The (100) facet of InCuPd4 (C2/m, #12) (12.5 Å film) was studied in r2SCAN meta-GGA, where its vacuum work function equals 4.40 eV.
Within GGA-PBEsol, a substitutional Au impurity at the Zn site (Au_Zn) in ZnLiRbO2 (C2/m, #12) (1 in 6) is found to have a ΔE_sub of 3.76 eV.
Within HSE06 hybrid DFT, Sc2CsF7 (Cmmm, #65) is found to have an a of 6.533 angstrom, a unit-cell parameter b of 11.17 angstrom and a cell length c of 4.118 angstrom.
Within r2SCAN meta-GGA, ZnSc2N (Cmcm, #63) is found to have a density of electronic states g(E) within roughly 0.4 eV on either side of the Fermi level of 0.471 states/eV per atom.